First-principles data

Within MACE-MPA-0 (machine-learned potential), ZrMo2N3 (space group C2/m, #12) is found to have a bulk modulus of 270 GPa.
Within PET-MAD-S 1.6 (machine-learned potential), Ga4PAsSb2 (space group P3m1, #156) (constrained to the In4PAsSb2 lattice) is found to have a bulk modulus of 23 GPa.
Sn7Si3 (space group R3m) was studied in SevenNet-l3i5 (machine-learned potential), where its bulk modulus equals 42 GPa.
Li2NbBiO6 (space group R-3, #148) was studied in SevenNet-0 (machine-learned potential), where its bulk modulus equals 93 GPa.
Within PBE, ordered Sn0.2Si0.8C (space group P3m1, #156) is found to have a bulk modulus of 188 GPa.
Within PET-OMat-S (machine-learned potential), AlMoN2 (space group P-3m1, #164) is found to have a bulk modulus of 289 GPa.
InCuO (space group Cmme) was studied in PBEsol (remark: doubtful: it relaxed to a cell whose proportions differ from the given one's by over 8%), where its bulk modulus equals 49 GPa.
Within PET-MAD-S 1.6 (machine-learned potential), Lu4AsPSe3 (space group P-6m2, #187) is found to have a bulk modulus of 68 GPa.
Within GFN1-xTB (tight binding), NbW2MoSe8 (space group Pmm2) is found to have a bulk modulus of 52 GPa.
Li2PbNSb (space group P4/mmm) was studied in PET-OMAD-S (machine-learned potential), where its bulk modulus equals 55 GPa.
Within MACE-MPA-0 (machine-learned potential), Bi2SbTe2S (space group P-3m1, #164) is found to have a bulk modulus of 50 GPa.
In the lab, Si (Ia-3) shows a bulk modulus of 117 GPa (Si-III (bc8), pressure derivative fixed at 5, compression). Within LDA, Si (space group Ia-3, #206) is found to have a bulk modulus of 92 GPa.